The H interstitial in MgSnP2 [#122] was studied in r2SCAN, where its binding energy of one added H atom equals -1.42 eV, its volume that one added H atom takes up equals 9.1 Å³ and its change of the cell's net moment with one H atom added equals 1 μB.
The H interstitial in Li3Pr2(BO3)3 [#14] was studied in r2SCAN (remark: 4f moments left out), where its binding energy of one added H atom equals -2.66 eV, its volume that one added H atom takes up equals 3.5 Å³ and its change of the cell's net moment with one H atom added equals 1 μB.
Within BEEF-vdW, the H interstitial in ErZrNi [#62] (remark: 4f moments left out) is found to have a binding energy of one added H atom of 0.41 eV, a volume that one added H atom takes up of 0.9 Å³ and a change of the cell's net moment with one H atom added of 0.00 μB.
The H interstitial in Sc2Pt [#62] was studied in r2SCAN, where its binding energy of one added H atom equals 0.48 eV, its volume that one added H atom takes up equals 0.9 Å³ and its change of the cell's net moment with one H atom added equals 0.00 μB.
Within r2SCAN, the H interstitial in LiB6C [#64] is found to have a binding energy of one added H atom of -1.70 eV, a volume that one added H atom takes up of 7.6 Å³ and a change of the cell's net moment with one H atom added of 1 μB.
The H interstitial in Li2BeGeTe4 [#82] was studied in r2SCAN+rVV10, where its binding energy of one added H atom equals -1.25 eV, its volume that one added H atom takes up equals 15.8 Å³ and its change of the cell's net moment with one H atom added equals 1 μB.
Within r2SCAN, the H interstitial in Zr3Os3SiP2 [#189] is found to have a binding energy of one added H atom of -0.67 eV, a volume that one added H atom takes up of 2.1 Å³ and a change of the cell's net moment with one H atom added of 0.00 μB.
Within r2SCAN, the H interstitial in Y3Ni11 [#225] is found to have a binding energy of one added H atom of 1.13 eV, a volume that one added H atom takes up of -2.7 Å³ and a change of the cell's net moment with one H atom added of -0.79 μB.
Within r2SCAN, interstitial H in TiNb3Al8 [P4/mmm] is found to have a binding energy of one added H atom of 0.97 eV, a volume that one added H atom takes up of 1.0 Å³ and a change of the cell's net moment with one H atom added of 0.44 μB.
Within r2SCAN, the H interstitial in PtSnGe [#166] is found to have a binding energy of one added H atom of -0.30 eV, a volume that one added H atom takes up of 6.5 Å³ and a change of the cell's net moment with one H atom added of 0.00 μB.
Within r2SCAN, the H interstitial in ThUPt2 [#59] is found to have a binding energy of one added H atom of 0.33 eV, a volume that one added H atom takes up of -1.8 Å³ and a change of the cell's net moment with one H atom added of 0.62 μB.
Within r2SCAN, the H interstitial in IrGa [#198] is found to have a binding energy of one added H atom of -0.52 eV, a volume that one added H atom takes up of 3.1 Å³ and a change of the cell's net moment with one H atom added of 0.00 μB.
The H interstitial in Mn4CoGe3 [#162] was studied in r2SCAN, where its binding energy of one added H atom equals -0.08 eV, its volume that one added H atom takes up equals 1.8 Å³, its change of the cell's net moment with one H atom added equals -0.29 μB and its net moment lost on adding one H atom equals 0.29 μB.
The H interstitial in TaGeSi [#178] was studied in r2SCAN, where its binding energy of one added H atom equals -0.95 eV, its volume that one added H atom takes up equals 3.5 Å³ and its change of the cell's net moment with one H atom added equals 0.00 μB.
The H interstitial in KPd2 [#194] was studied in r2SCAN, where its binding energy of one added H atom equals 0.80 eV, its volume that one added H atom takes up equals 8.4 Å³ and its change of the cell's net moment with one H atom added equals 0.00 μB.
Within r2SCAN, interstitial H in TiTaC2 [P4/mmm] is found to have a binding energy of one added H atom of -1.48 eV, a volume that one added H atom takes up of 2.9 Å³ and a change of the cell's net moment with one H atom added of 0.00 μB.
The H interstitial in Ru2B3 [#194] was studied in r2SCAN, where its binding energy of one added H atom equals -1.32 eV, its volume that one added H atom takes up equals 3.4 Å³ and its change of the cell's net moment with one H atom added equals 0.00 μB.
The H interstitial in Ca5LaCu16Al7 [#107] was studied in BEEF-vdW (remark: in a cell of 29 atoms), where its binding energy of one added H atom equals 1.03 eV and its volume that one added H atom takes up equals -4.9 Å³.
Within r2SCAN, the H interstitial in WB [#62] is found to have a binding energy of one added H atom of -1.67 eV, a volume that one added H atom takes up of 2.6 Å³ and a change of the cell's net moment with one H atom added of 0.00 μB.
The H interstitial in beta-Si3N4 was studied in r2SCAN (remark: in a cell of 28 atoms), where its binding energy of one added H atom equals -2.43 eV and its volume that one added H atom takes up equals 0.5 Å³.
The H interstitial in KTe4 [#14] was studied in r2SCAN+rVV10, where its binding energy of one added H atom equals -0.97 eV and its volume that one added H atom takes up equals 7.7 Å³.
Within r2SCAN, the H interstitial in TiBe2C2 [#164] is found to have a binding energy of one added H atom of -1.30 eV, a volume that one added H atom takes up of 2.8 Å³ and a change of the cell's net moment with one H atom added of 0.00 μB.
Interstitial H in In2CrTe4 [C2] was studied in r2SCAN, where its binding energy of one added H atom equals -0.51 eV, its volume that one added H atom takes up equals -2.5 Å³ and its change of the cell's net moment with one H atom added equals 0.95 μB.
The H interstitial in Nd3Au3Sb4 [#220] was studied in r2SCAN (remark: 4f moments left out), where its binding energy of one added H atom equals -1.21 eV, its volume that one added H atom takes up equals 6.3 Å³ and its change of the cell's net moment with one H atom added equals 0.00 μB.
The H interstitial in Fe13Si3 [#221] was studied in r2SCAN (remark: in a cell of 16 atoms), where its binding energy of one added H atom equals -0.42 eV and its volume that one added H atom takes up equals 3.0 Å³.
The H interstitial in Yb6Ni16Si7 [#225] was studied in r2SCAN, where its binding energy of one added H atom equals 1.38 eV, its volume that one added H atom takes up equals -2.0 Å³ and its change of the cell's net moment with one H atom added equals 0.69 μB.
The H interstitial in ordered Hf0.5Zr0.5N [#141] was studied in r2SCAN, where its binding energy of one added H atom equals -1.43 eV, its volume that one added H atom takes up equals 3.1 Å³ and its change of the cell's net moment with one H atom added equals 0.00 μB.
Within r2SCAN, the H interstitial in MgGa2SnN4 [#7] is found to have a binding energy of one added H atom of -1.73 eV, a volume that one added H atom takes up of 7.6 Å³ and a change of the cell's net moment with one H atom added of 0.96 μB.
Within r2SCAN, the H interstitial in Ta4CN3 [#187] is found to have a binding energy of one added H atom of 0.13 eV, a volume that one added H atom takes up of 2.5 Å³ and a change of the cell's net moment with one H atom added of -0.94 μB.
The H interstitial in Ni6Si2B [#189] was studied in r2SCAN, where its binding energy of one added H atom equals -0.53 eV, its volume that one added H atom takes up equals 3.2 Å³ and its change of the cell's net moment with one H atom added equals 0.00 μB.
The H interstitial in Li2InTe2 [#164] was studied in r2SCAN, where its binding energy of one added H atom equals -0.69 eV, its volume that one added H atom takes up equals 20.9 Å³ and its change of the cell's net moment with one H atom added equals 0.00 μB.
Within r2SCAN, the H interstitial in B19 WIr [#51] is found to have a binding energy of one added H atom of -0.26 eV, a volume that one added H atom takes up of 1.8 Å³ and a change of the cell's net moment with one H atom added of 0.00 μB.